First-principles data

When a C atom (in C2H6N; bonded to 3 H and N; one of 2 alike) of the adsorbed product of the step SiH(NMe2)3 → SiH(NMe2)2* + NMe2* on clean (-111) face of HfO2 in the monoclinic phase (surface coverage 0.76 nm⁻²) is calculated with r2SCAN ΔSCF on r2SCAN+rVV10 geometries (remark: its lab check passed, but had no case like this; the product may have lower forms), the binding energy Eb of the carbon 1s level with respect to the vacuum level of the surface without adsorbates (calibrated to one measured line) is 290.03 eV.